Computed values

1. gallium phosphide (GaP) [F4̄3m], interstitial He at the (110) antiphase boundary, after sliding sideways from the ideal structure, charge 0: r2SCAN (VASP) (remark: not checked against measurements) ΔE_seg, most favourable site in the fault, negative values favouring segregation 0.014 eV, segregation energy at the lowest-energy site near the fault (negative = bound) -0.029 eV
2. low-density a-InGaZnO₄ model with ρ = 5.53 g·cm⁻³, O atom (neighbours Ga at 1.83 Å (which has 4 O), Ga at 1.83 Å (4 O), In at 2.08 Å (5 O)), defect-free, quenched sample 4, 1 eV broadening, energy scale calibrated to ZnO's measured peak: LAK with a full core hole on r2SCAN geometries (remark: such values missed their lab check; a learned potential made the glass) E_onset (O K-edge, σ = 0.25 Mb) 532.94 eV, absorption-weighted mean photon energy ⟨E⟩ at the O K edge from 528 to 548 eV 538.59 eV, position of the 1st of 3 absorption peaks at the O K edge 534.3 eV, energy position of oxygen K-edge XANES peak 2 of 3 535.6 eV, energy of the 3rd of 3 absorption maxima at the oxygen K edge 545.4 eV